First-principles data

formula	symmetry	case	method	remark	result	lab value
indium gallium phosphide (InGa4P5)	R3m, no. 160	neutral P vacancy (site 5 of 5), vs. pure elements, 30 atoms/cell	PET-OMat-S (machine-learned potential)	-	defect formation enthalpy ΔH_f 2.89 eV	-
Ag5Zn2Ga4 intermetallic	C2/m, no. 12	-	SevenNet-l3i5 (machine-learned potential)	without LO-TO splitting	top zone-centre optical mode 178 1/cm	-
BiTeCl	P63mc, no. 186	two-dimensional (2D) nanosheet, 2 layers thick	DFT (LDA)	-	average electron effective mass 0.19 mₑ	-
V3Cr intermetallic	P4/mmm, no. 123	Fe substituting for Cr, site fraction 1/8	hybrid DFT (HSE06)	-	substitution energy E_sub -0.73 eV	-
ytterbium platinum antimonide (YbPtSb)	F-43m, no. 216	neutral Yb self-interstitial, vs. pure elements, 24 atoms/cell	SevenNet-0 (machine-learned potential)	-	defect formation enthalpy ΔH_f -0.92 eV	-
potassium bismuth sulfide (KBiS2)	P-3m1, no. 164	-	hybrid DFT (HSE06)	doubtful: it includes the strain energy of another functional's geometry	formation energy -0.78 eV per atom	-
Ti2V2GeSi	P4mm	-	SG4	-	DOS within ~0.4 eV of E_F 0.598 states/eV per atom	-
magnesium lanthanum indium nitride (MgLa2InN)	P4/mmm, no. 123	-	rev-vdW-DF2	-	DOS within ~0.4 eV of E_F 0.432 states/eV per atom	-
(010) Cd3SSe2 surface	Cc, no. 9	film 6.4 angstroms in thickness	hybrid DFT (HSE06)	-	mean nearest-neighbour distance 2.526 angstrom; slab thickness d between the centres of the outermost atoms 4.731 angstrom; closest atom–atom distance 2.470 angstrom	-
La6CoZn2 intermetallic	P-62m, no. 189	Cu substituting for Zn, site fraction 1/6	r²SCAN+SOC	-	DOS within ~0.4 eV of E_F 1.128 states/eV per atom	-
nickel gallium phosphide (Ni7GaP2)	I4/mmm, no. 139	-	DFT-PBEsol	-	DOS within ~0.2 eV of E_F 0.533 states/eV per atom; polycrystalline shear modulus in the Voigt-Reuss-Hill approximation 82.50 GPa; isotropic Young's modulus in the Voigt–Reuss–Hill (VRH) scheme 218.7 GPa; C11 311.0 GPa; C12 149.8 GPa; C13 165.5 GPa	-
scandium zirconium nitride (Sc5ZrN6)	C2/m, no. 12	(010) slab, film 14.3 angstroms in thickness	hybrid DFT (HSE06)	-	DOS within ~0.2 eV of E_F 0.137 states/eV per atom	-
titanium vanadium oxide (TiVO4)	C2/m, no. 12	-	PET-OMat-S (machine-learned potential)	-	polycrystalline shear modulus in the Voigt-Reuss-Hill approximation 56.71 GPa; isotropic Young's modulus in the Voigt–Reuss–Hill (VRH) scheme 152.2 GPa; isotropic Poisson ratio (VRH) 0.342; longitudinal sound speed in the polycrystalline material 7.994 km/s; transverse wave speed c_T in a polycrystalline solid 3.914 km/s; Debye temperature (elastic) 569.0 K	-
8H-SiC	-	Br substituting for C (site 3 of 4), 12.5% Br doping	DFT (r2SCAN)	-	mean dopant-site bond length (CN = 4) 2.870 angstrom; lattice volume change on a per-atom basis 16.70 %	-
α-As2Te3	-	Cd substituting for Te (site 3 of 3), site fraction 1/18	r²SCAN+rVV10	-	lattice parameter a 14.29 angstrom; lattice constant b 4.057 angstrom; c-axis lattice parameter 10.03 angstrom; mean dopant-site bond length (CN = 3) 2.895 angstrom; lattice volume change on a per-atom basis -1.384 %	-
Ta5W6Mo intermetallic	Immm, no. 71	-	hybrid DFT (HSE06)	-	DOS within ~0.4 eV of E_F 0.532 states/eV per atom	-
WMo2Al intermetallic	P42/mmc, no. 131	-	DFT (r2SCAN)	-	average volume per atom 15.2 Å3/atom	-
La4Ag3Sn	I4/mmm	Bi substituting for Sn, 1 in 4	HSEsol	-	DOS within ~0.4 eV of E_F 0.807 states/eV per atom	-
rock-salt PbSe	-	Hf substituting for Pb, 3.7% Hf doping	DFT (r2SCAN)	-	total spin magnetic moment of the cell 0.000 μ_B; maximum local spin moment 0.000 μ_B	-
V8Cr intermetallic	I4/mmm, no. 139	(100) slab, film 8.8 angstroms in thickness	hybrid DFT (HSE06)	doubtful: it includes the strain energy of another functional's geometry	specific surface energy 2.49 J m-2	-
TiZrHf2Ba4S12	I4mm, no. 107	-	DFT (LDA)	-	average volume per atom 23.1 Å3/atom	-
Co5NiCu intermetallic	R3m, no. 160	(11-20) slab, film 3.7 angstroms in thickness	DFT-PBEsol	-	specific surface energy 2.74 J m-2	-
cesium manganese arsenide (CsMnAs)	P4/nmm, no. 129	Sb substituting for Mn, site fraction 1/8	DFT-PBEsol	-	maximum local spin moment 3.521 μ_B	-
CdBeGe2As4	I-4, no. 82	neutral antisite As on the Cd sublattice, vs. pure elements, 32 atoms/cell	DFT-PBEsol	doubtful	defect formation enthalpy ΔH_f 1.75 eV	-
Cu2GeSe3	Cmc21	-	hybrid DFT (HSE06)	-	computed E_g 0.94 eV	Cu2GeSe3 (Imm2): band gap = 0.8 eV (thermal gap)
YRh2Sn	I4/mmm	(100) surface, 11.1 Å film	hybrid DFT (HSE06)	-	computed E_g 0.00 eV	-
strontium iridium palladium oxide (Sr2IrPdO6)	P-1, no. 2	-	DFT-PBEsol	-	DOS within ~0.4 eV of E_F 0.439 states/eV per atom; electron spin polarization in an energy window around E_F -17.15 %; maximum local spin moment 0.973 μ_B	-
barium strontium platinum telluride (BaSrPt2Te2)	Imm2, no. 44	-	DFT (r2SCAN)	-	polycrystalline shear modulus in the Voigt-Reuss-Hill approximation 26.29 GPa; isotropic Young's modulus in the Voigt–Reuss–Hill (VRH) scheme 69.41 GPa; ΔE_mix vs. P63/mmc BaPtTe and P63/mmc SrPtTe 9.385 meV/atom; isotropic Poisson ratio (VRH) 0.320; longitudinal sound speed in the polycrystalline material 3.395 km/s; transverse wave speed c_T in a polycrystalline solid 1.746 km/s	-
GaAl2P2As	Cm	neutral Ga interstitial, 36-atom cell, from the pure elements	revTPSS	doubtful: it includes the strain energy of another functional's geometry	defect formation enthalpy ΔH_f 3.18 eV	-
Hf2Ni4ZnAl intermetallic	P-3m1, no. 164	-	PET-OMat-S (machine-learned potential)	-	average volume per atom 14.4 Å3/atom	-
strontium cobalt niobium oxide (Sr2CoNbO6)	Fm-3m, no. 225	Zn substituting for Co, site fraction 1/4	DFT (r2SCAN)	doubtful: the cells may be in different spin or electronic states, so their differences needn't come from the stated change	lattice parameter a 7.927 angstrom; mean dopant-site bond length (CN = 6) 2.038 angstrom; lattice volume change on a per-atom basis 6.215 %	-
Fe2PdNi6 intermetallic	-	film, in (001) orientation,, film thickness ~7 Å, plane indexed on the ordered lattice	SOGGA	-	magnetic moment per atom 1.13 μB/atom	-